Computed values

Crystal, Space group, Functional, Calculated band gap [eV]
Rb2PdCuCl6, "Fm-3m, cubic", LDA, 0.00
SrCaLa2Pt, "P4/mmm, tetragonal", HSE06, 0.00